Simulation summary

Compound	Space group	Theory	Remark	Formation energy [eV/atom]
ZrNbMoP3	R3	PBEsol	-	-1.05
lead aluminum niobium oxide (Pb₂AlNbO₆)	I4/m	LDA	doubtful: it includes the strain energy of another functional's geometry	-2.49
Sn5STe4	R-3m	LDA	doubtful: it includes the strain energy of another functional's geometry	-0.26
In₃AlN₃P	P3m1	SCAN+rVV10	-	-0.31
Hf-Ru-Rh compound Hf₂RuRh	P4/mmm	PBEsol	-	-0.79
Li-Lu-Ni-Sn compound LiLuNiSn	F4̄3m	SevenNet-l3i5 (machine-learned potential)	-	-0.59
Ta-Nb-Rh compound TaNb₂Rh₃	P4/mmm	r2SCAN+rVV10	-	-0.47
calcium indium germanide (CaIn₂Ge₂)	P3̄m1	HSE06	doubtful: it includes the strain energy of another functional's geometry	-0.30
Zr3NbV4Ge4	I4mm	PBEsol	-	-0.68
ordered InTe₀.₂₅Se₀.₅S₀.₂₅	Pm	HSE06+D3(BJ)	-	-0.55
magnesium lead zinc selenide (MgPb₂Zn₂Se₅)	I4̄m2	vdW-DF3-opt2	-	-0.59
Zr-Ta-Al compound ZrTaAl	Imma	PBEsol	-	-0.26
BeZnSi₂Sb₂P₂	C2	PBEsol	-	-0.06
V4Se4BrCl3	Cm	r2SCAN+D3(BJ)	-	-1.26
Mn-Sn-Ni compound Mn₂SnNi₉	P3̄m1	optB88-vdW	doubtful: it includes the strain energy of another functional's geometry	-0.10
Ag₂HgGeTe₂S₂	C2	r2SCAN	-	-0.21
Na₂MgC₂O₆	R3̄m	HSE06	-	-1.96
rubidium cesium mercury phosphide (Rb₂Cs₂HgP₂)	R3̄m	PBEsol	-	-0.35
magnesium lanthanum tantalum oxide (Mg₂LaTaO₆)	R3̄	SevenNet-l3i5+D3(BJ) (machine-learned potential)	-	-2.95
Rb₃LuBrCl₅	P1	HSE06	-	-2.22
Cu2SiSeS3	P1	r2SCAN	-	-0.40
GaAlBSb₃	C222₁	PET-MAD-S 1.6 (machine-learned potential)	-	0.02
Rh-Co-Ni compound Rh₂Co₃Ni	C2/m	TM	doubtful: it includes the strain energy of another functional's geometry	0.06
Mg-Sr-Pd-Ag compound MgSrPdAg	R3m	PBEsol	-	-0.42